{"formula": "Zn3NiTiSiO8", "sg": "R3m, #160", "xc": "rigid-ion Morse (force field)", "shear sound speed (polycrystalline) [km s⁻¹]": 3.959, "Debye temperature from elastic constants [K]": 610.5}
{"formula": "Sn2Pb2Ge4SeS7", "sg": "Cm", "xc": "rVV10", "calculated energy gap [eV]": 0.97}
{"formula": "NbCo2Ni", "sg": "P4/mmm", "xc": "PBEsol", "E_f [eV/atom]": -0.22}
{"formula": "CoNiCu", "sg": "P3m1, #156", "xc": "PBEsol", "lattice parameter a [Å]": 2.463, "cell length c [Å]": 6.096, "calculated density [g/cm^3]": 9.393, "average distance from each atom to its closest neighbor [Å]": 2.434, "shortest interatomic contact [Å]": 2.419}